Compound; Space group; System; Theory; Remark; Result
TiNbCN; P4/mmm; -; r2SCAN meta-GGA; -; "density of states within about 0.2 eV of the Fermi energy 0.361 states/eV per atom; mean carrier speed at the Fermi energy 7.683 10⁵ m/s"
Al₂C₂TaZr₃; P3m1, #156; [0001] axis strained uniaxially by +0.75%; DFT (PBE); -; V/N 17 A^3/atom
GeSSe; P3m1, #156; -; DFT-LDA; -; "C44 10.84 GPa; ν_VRH 0.287"
CoHf₂Ni₃Si₄; C222, #21; -; DFT (PBE); -; total magnetic moment per atom 0.1 μB/atom
Na2Au2PbGe; Cm; +3% biaxial strain in the (001) plane; DFT (PBE); -; "unit-cell edge length a 11.20 angstrom; b lattice parameter 4.768 angstrom; lattice parameter c 7.691 angstrom; crystallographic density Dx 8.175 g cm⁻³; mean distance to the closest neighbouring atom 2.833 angstrom; shortest Pb–X distance (X in the first shell) 2.900 angstrom"
Ag₂Co₃Cu; P3m1, #156; +1.6% (0001) biaxial strain, out-of-plane dimension fixed; DFT (PBE); -; total magnetic moment per atom 0.8 μB/atom
As₂LaPd₂; I4/mmm, #139; -2% isotropic strain within the (001) plane; PET-OMAD-S (machine-learned potential); without LO-TO splitting; top zone-centre optical mode 229 cm⁻¹
Cr₂V; P3̄m1, #164; -; revTPSS; -; "Fermi-level density of states 1.045 states/eV per atom; mean carrier speed at the Fermi energy 3.662 10⁵ m/s"
LiZnPO4; I-4; -2% uniaxial strain along [001]; DFT (PBEsol); -; CBM effective mass 0.53 m₀
Al₃As₃Ga₂P₂; R3m, #160; -; MACE-MPA-0+D3(BJ) (machine-learned potential); -; formation enthalpy -0.4 eV/atom
Al₂Ga₃In₃N₈; P3m1, #156; -; DFT (PBE); -; V/N 13 A^3/atom
ScBiO2Se; I4mm; -; MACE-MPA-0+D3(BJ) (machine-learned potential); -; formation enthalpy -2.1 eV/atom